Simulation summary

Compound & Method & Al-F distance (new bond in the second product) [Å] & Al-F Mayer bond order (new bond in the second product) & Hirshfeld charge on the Al in the second product [e] \\
\hline
homogeneous gas reaction in which PtH3F3 and AlH3 swap ligands to yield PtH4F2 and AlH2F & ωB97X-D3(BJ) & 1.66 & 1.08 & 0.61 \\
the gas-phase ligand exchange IrH3F3 + AlH3 → IrH4F2 + AlH2F & ωB97X-D3(BJ) & 1.66 & 1.08 & 0.61 \\